Crystal & System & Method & Remark & Free electrons per dopant \\
\hline
In-doped wurtzite CdS (P6₃mc) with 6.25% of the Cd sites replaced by In (1.2×10²¹ cm⁻³) & periodically repeated neutral impurity, at the pure host's r2SCAN+rVV10 lattice constants, SOC not included & r²SCAN & not checked against measurements; one dopant per cell can't show mixed charge states & 1 \\
Br_S-doped cubic ZnS (F-43m) at 1.56% S-site occupancy (4.0×10^20 cm^-3) & regularly spaced neutral dopants, constrained to the pristine r2SCAN cell, no SO coupling & LAK on r²SCAN geometries & not checked against measurements & 1 \\
Ge-doped BP (F-43m, 6.7×10²⁰ cm⁻³, 1.56% of B sites substituted) & regularly spaced neutral dopants, constrained to the pristine r2SCAN cell, no SO coupling & r²SCAN & not checked against measurements & 1 \\
anatase TiO2:W (I41/amd) with W_Ti on 3.12% of Ti sites, 9.1×10²⁰ cm⁻³ & regularly spaced neutral dopants, constrained to the pristine r2SCAN cell, no SO coupling & LAK on r²SCAN geometries & not checked against measurements & 2 \\
F-doped MgZnO2 (Pmc2₁), 3.12% F_O, 1.3×10²¹ cm⁻³ & ordered alloy, periodic array of neutral dopants, site beside 2 Mg and 2 Zn, at the undoped r2SCAN lattice, site symmetry m, no spin-orbit coupling & HSE06 on r²SCAN geometries & not checked against measurements; another form is close in energy, and other methods may prefer it & 1 \\